Computed values

In the lab, Nb2O5 (phase not stated) shows an ionisation energy of 7.79 eV. According to HSE06@PBE, the (010) surface plane of niobium(V) oxide (Pmmn) (6.4 Å film) has an ionization potential of 6.96 eV. According to TPSS, the (10-10) surface plane of wurtzite boron phosphide (P63mc) (11.0 Å film) has an ionization potential of 4.97 eV.